Calculated properties

We ran r2SCAN meta-GGA on W on Hf's site in HfZrO4 (P-1) (an ordered alloy) and found that its distance between W and its nearest neighbor O in the 0 charge state is 2.02 Å, its magnitude of the W displacement from its lattice site for defect charge 0 is 0.04 Å, its distance between W and its nearest neighbor O in the -1 charge state is 2.05 Å, its magnitude of the W displacement from its lattice site for defect charge -1 is 0.11 Å, its distance between W and its nearest neighbor O in the -2 charge state is 2.10 Å and its magnitude of the W displacement from its lattice site for defect charge -2 is 0.16 Å.